Calculated properties

[DFT-r2SCAN] LaY5AsP5 (space group P1): mean distance from P to its 6 nearest neighbours = 2.881 Å
[HSE03] (1 1 0) intermetallic Y4ScAg5 surface (space group P4/mmm), 9.9 Å thick layer: calculated band gap = 0.00 eV